DFT results

| Compound | Symmetry | System | Theory | Remark | Result |
|---|---|---|---|---|---|
| Zn2SSe | P3m1, No. 156 | (11-20) face, t_film = 7.9 Å | HSE06 hybrid DFT | - | calculated VBM–CBM gap 3.4 eV |
| Mo2S3Se | Pm | sheet, 1 layer | HSE06@PBE | doubtful | IP 5.7 eV |